Computed values

crystal & space group & method & remark & highest phonon wavenumber at q = 0 (without LO–TO splitting) [cm-1] \\
\hline
HfRuGa & P$\bar{6}$2m & SevenNet-l3i5 (machine-learned potential) & without LO-TO splitting & 246 \\